Simulation summary

monoclinic Hf3Mn2Ga4 (C2/m); r²SCAN; mean atoms-in-molecules (AIM) basin volume for Hf 15.5 Å^3; mean atoms-in-molecules (AIM) basin volume for Mn 15.1 Å^3; mean atoms-in-molecules (AIM) basin volume for Ga 19.0 Å^3
tetragonal Y2BiO2 (I4/mmm); r²SCAN; electronic DOS at the Fermi energy 0.12 per eV per atom
tetragonal K2NiRhF6 (I4/mmm); r2SCAN+U; main component Vzz of the EFG tensor at K 0.43 ×10²¹ V/m²; quadrupole asymmetry parameter for potassium 0.00; K NQCC (absolute value) 0.627 MHz; max. NQR freq. (K) 0.314 MHz; main component Vzz of the EFG tensor at Ni -4.65 ×10²¹ V/m²; quadrupole asymmetry parameter for nickel 0.00
monoclinic CaY2Ni4Ga2 (C2/m); r²SCAN; second-order elastic constant C44 59.0 GPa; second-order elastic constant C55 28.1 GPa; second-order elastic constant C66 26.5 GPa; second-order elastic constant C15 -11.5 GPa; second-order elastic constant C25 9.9 GPa; second-order elastic constant C35 10.7 GPa
tetragonal NaLiIn2Te4 (I-4); r2SCAN+rVV10; nearest-neighbour bond length d(In–Te) 2.79 angstrom; nearest-neighbour bond length d(Li–Te) 2.80 angstrom; nearest-neighbour bond length d(Na–Te) 3.00 angstrom
orthorhombic Mn3Al2B2 (Cmmm); r²SCAN; slope of ln(magnetic moment) vs. ln(volume) 1.41; incompressibility K 113 GPa
triclinic Sr7V4Te12O41 (P-1); r²SCAN; hole effective mass at 29° from [1−1−1] 8.7 m₀; hole effective mass at 7° from [1−11] 12 m₀; hole effective mass at 21° from [110] 20 m₀
cubic La12Ni6Ge (Im-3); r²SCAN; 5d-projected electron count per La site in the occupied bands 2.3; band center ε_5d − EF of occupied La states -1.67 eV; 4f-projected electron count per La site in the occupied bands 0.2; band center ε_4f − EF of occupied La states -1.47 eV; 3d-projected electron count per Ni site in the occupied bands 8.8; band center ε_3d − EF of occupied Ni states -2.15 eV